{"compound": "Gd5Ru2P5", "space_group": "I4/mmm", "method": "r2SCAN meta-GGA", "energy of formation [eV/atom]": -1.44}
{"compound": "YSc(PO4)2", "space_group": "I-4m2", "method": "r2SCAN meta-GGA", "energy of formation [eV/atom]": -3.21}
{"compound": "TiCoNi2", "space_group": "P4/mmm", "method": "r2SCAN meta-GGA", "energy of formation [eV/atom]": -0.34}
{"compound": "Cs8Sb2O9", "space_group": "P-1", "method": "r2SCAN meta-GGA", "energy of formation [eV/atom]": -1.60}
{"compound": "LaSb2O4Cl", "space_group": "P4/mmm", "method": "r2SCAN meta-GGA", "energy of formation [eV/atom]": -2.12}
{"compound": "SmSI-type hafnium chloronitride", "method": "r²SCAN+D4", "energy of formation [eV/atom]": -2.19}
{"compound": "Na2SnF6 (sodium hexafluorostannate(IV))", "space_group": "P-31m", "method": "r2SCAN meta-GGA", "energy of formation [eV/atom]": -2.93}
{"compound": "CoAl3O6", "space_group": "R3", "method": "r²SCAN+U", "energy of formation [eV/atom]": -2.83}
{"compound": "C40 vanadium disilicide", "method": "r2SCAN meta-GGA", "energy of formation [eV/atom]": -0.47, "observed": "formation enthalpy -125.6 kJ/mol (hexagonal)"}
{"compound": "IrPTe", "space_group": "Pbca", "method": "HSE06+D3", "energy of formation [eV/atom]": -0.78}
{"compound": "Ce3Ta2Si3", "space_group": "P63/mcm", "method": "DFT (PBE)", "energy of formation [eV/atom]": -0.44}
{"compound": "Hf2O", "space_group": "P-3m1", "method": "r2SCAN meta-GGA", "energy of formation [eV/atom]": -1.85}
{"compound": "ThNi2Sn2", "space_group": "P4/nmm", "method": "r2SCAN meta-GGA", "energy of formation [eV/atom]": -0.52}
{"compound": "K2HgO2", "space_group": "I4/mmm", "method": "r²SCAN+rVV10", "energy of formation [eV/atom]": -1.23}
{"compound": "Hf2ReAu", "space_group": "Fm-3m", "method": "r²SCAN+rVV10", "energy of formation [eV/atom]": -0.41}
{"compound": "MoGaAl4", "space_group": "P6322", "system": "no spin", "method": "r2SCAN meta-GGA", "energy of formation [eV/atom]": -0.23}
{"compound": "La2Ir3Al3", "space_group": "P4/nmm", "method": "r2SCAN meta-GGA", "energy of formation [eV/atom]": -0.93}
{"compound": "C15 ScAl2", "method": "r2SCAN meta-GGA", "energy of formation [eV/atom]": -0.53, "observed": "formation enthalpy -141.6 kJ/mol, or -0.4892 eV/atom (reaction calorimetry)"}
{"compound": "LaNiGe", "space_group": "P4/nmm", "method": "r²SCAN+rVV10", "energy of formation [eV/atom]": -0.72}
{"compound": "K3PO4 (TKP)", "space_group": "Pnma", "method": "r2SCAN meta-GGA", "energy of formation [eV/atom]": -2.39, "observed": "formation enthalpy -1988.2 kJ/mol (298.15 K)"}
{"compound": "Pd3TlH", "space_group": "Pm-3m", "method": "r²SCAN+rVV10", "energy of formation [eV/atom]": -0.30}
{"compound": "Y2PBr2", "space_group": "P-3m1", "method": "vdW-DF3-opt2", "energy of formation [eV/atom]": -1.86}
{"compound": "Lu3AcIr4", "space_group": "P4/mmm", "method": "r2SCAN meta-GGA", "energy of formation [eV/atom]": -0.82}
{"compound": "Ba2Ca(O2)3", "space_group": "P21/c", "method": "r²SCAN+rVV10", "energy of formation [eV/atom]": -2.14}
{"compound": "ThIrSn", "space_group": "P-62m", "method": "r2SCAN meta-GGA", "energy of formation [eV/atom]": -0.97}
{"compound": "AcGaGe", "space_group": "I41md", "method": "r2SCAN meta-GGA", "energy of formation [eV/atom]": -0.79}
{"compound": "LiGaO2 (lithium metagallate)", "space_group": "I41/amd", "method": "r2SCAN meta-GGA", "energy of formation [eV/atom]": -2.16}
{"compound": "MgIrPtSi2", "space_group": "P4/nmm", "method": "DFT (PBEsol)", "energy of formation [eV/atom]": -0.69}
{"compound": "Hf2Se", "space_group": "P63/mmc", "method": "r2SCAN meta-GGA", "energy of formation [eV/atom]": -0.93}
{"compound": "NaGaBr4 (sodium tetrabromogallate)", "space_group": "P212121", "method": "r²SCAN+rVV10", "energy of formation [eV/atom]": -1.25}
{"compound": "Cs2Sn2O3", "space_group": "Pmn21", "method": "r²SCAN+rVV10", "energy of formation [eV/atom]": -1.61}
{"compound": "AcZrTa5W3", "space_group": "P4/nmm", "method": "r2SCAN meta-GGA", "energy of formation [eV/atom]": 0.02}